Calculated properties

r²SCAN molecular dynamics run on bare Ru(0001) slab, one impact of a neutral 25 eV H atom, incident along the normal, on a line that passes 0.77 Å from Ru at the top and 1.30 Å from Ru 2.0 Å below the top, slab at 0 K (remark: one trajectory, not a mean; leaves out the loss to the electrons, which may be larger) finished: maximum depth d_max of H below the topmost host atom (negative above it) = 1.25 Å, shortest distance reached between the projectile and any ruthenium atom = 0.83 Å, maximum Ru recoil energy in the slab = 0.73 eV